DFT results

When a (001) slab of MnSi2 (manganese disilicide) in I4/mmm (11.0 Å thick film) is calculated with LDA, the vacuum work function is 4.72 eV.